Computed values

When the (112) surface of SrCdBi2 (space group I4/mmm) is calculated with r²SCAN+rVV10, the surface formation energy is 0.71 J/m².

When a (310)-oriented surface of TaKO3 (space group Pm-3m) is calculated with DFT-r2SCAN, the surface formation energy is 1.11 J/m².

When a (11-22)-oriented surface of ordered Ba1.5Ca1.5SbN (space group P63/mmc) is calculated with r²SCAN+rVV10, the surface formation energy is 0.84 J/m².

We ran r²SCAN+rVV10 on a (111)-oriented surface of Heusler AlNi2Sc (no spin) and found that its surface formation energy is 2.10 J/m².